Computed values

## diamond cubic Si in Fd-3m, Ga on Si's site next to Sn on Si's site, charge 0, spin 1/2, about C3v symmetry, nucleus: Si with 4 Si at 2.35 to 2.36 Å, 5.97 Å from the atom with the most spin, mean of 3 alike
DD-PBE0 on HSE06 geometries results
remark: probably depends on the cell's size; the isotropic part lacks core polarization
isotropic hyperfine interaction with the ²⁹Si nucleus: -6.34 MHz
²⁹Si anisotropic hyperfine parameter b (with A∥ = a + 2b): -4.09 MHz

## monoclinic hafnium dioxide, Fe interstitial (Fe(i)), charge state +3, 3 unpaired electrons, free-carrier scattering neglected, defect concentration 1 × 10²⁰ cm⁻³, directionally averaged
HSE06 (partly with r²SCAN force constants) + T-matrix and Boltzmann transport results
remark: the same calculation in r2SCAN missed its lab check on dopants that give free carriers; the defect's scattering is probably a little low; leaves out scattering by the defect's spin or reorientation; the host's anharmonic force constants fit less well than usual
phonon thermal conductivity at 300 K including only the defect's force-constant perturbation and not its mass: 10.4 W m-1 K-1

## α-cristobalite SiO2(101) slab with single (Q3) silanols at a coverage of 4.9 nm⁻², C atom (in C9H22N3, which has no bond to the surface; bonded to 3 H and C; one of 4 alike) of reacted N,N'-diisopropyl-N'',N''-dimethylguanidine (turned into C9H22N3 (with H from the slab, with no bond to the surface)), adsorbed at an areal density of 0.61/nm²
r²SCAN on r²SCAN+rVV10 geometries results
remark: other products may be lower
ground-state Bader charge of C: 0.12 e
net Bader charge of the core-ionized carbon atom, core-hole charge included: -1.09 e
change in adsorbate Bader electron population from the ground state to the core-hole state (overestimates electron transfer): 0.05
range of initial-state C 1s core-level shifts among like atoms (max − min): 0.58 eV

## reaction of H3O⁺(aq) with the SiO2 model cluster SiF3-OSiH3 that hydrolyzes the Si–O bond, 3 additional explicit H₂O, etchant at 1 mol L⁻¹, associative reaction path
DLPNO-CCSD(T)/CBS//B3LYP-D4 plus ωB97M-V/SMD solvation results
remark: this method missed its lab check; probably too high, as the hydronium must stay beside the bond
G(reactant complex) − G(separated reactants) at 25 °C: 38.8 kJ mol⁻¹
ΔG_TS1 referenced to the separate reactants (Si–O bond making and H transfer, T = 25 °C): 67.0 kJ mol⁻¹
free energy of intermediate 1 (adduct) at 25 °C with respect to the separated reactants: 58.5 kJ mol⁻¹
ΔG of TS2 vs. separated reactants (H transfer, 25 °C): 80.5 kJ mol⁻¹
ΔG(separated reactants → adduct Int2) at 25 °C: 71.4 kJ mol⁻¹
G_rel of the 3rd TS (H transfer, T = 25 °C, zero at separated reactants): 72.3 kJ mol⁻¹

## reaction Ir(EtCp)(cod)(g) + 15 (CH3)2NNH2(g) → Ir(s) + 15 CH3NCH2(g) + 15 HCN(g) + 51/2 H2(g), cod: 1,5-cyclooctadiene
ωB97M-V with measured sublimation enthalpies results
remark: this method missed its lab check
change in enthalpy on reaction, ΔH, at 298 K: 21.63 eV

## reaction Ta(CH3O)* → Ta* + CH3O* on N-terminated ε-TaN(10-11)
RPBE//rev-vdW-DF2 results
remark: this method puts whole depositions too far uphill
energy change of the surface reaction, each species adsorbed on its own: 0.98 eV

## fluorinated α-phase Al2O3(0001) with 15.3 F per square nanometre, ligand transfer F* + BCl3 → Cl* + BFCl2, which hands Cl to a top Al atom (originally bonded to 3 O and 3 F; already with 1 Cl in place of as many F), 1.37 nm² supercell
r²SCAN+rVV10 results
remark: this method missed its lab check on barriers; a surface atom is also pulled from its site
ΔE‡ relative to the adsorbed state: 2.29 eV
relative energy of the transition state, with the separated reactants as zero: 1.96 eV
reverse activation barrier relative to the adsorbed products: 0.16 eV

## single Li atom on freestanding 1H-MoSe2 monolayer with an Se divacancy formed by removing the top and bottom Se atoms of one column
RPBE on r²SCAN+rVV10 geometries results
remark: not checked against measurements
activation energy for penetration of the sheet from the site where it lands: 3.92 eV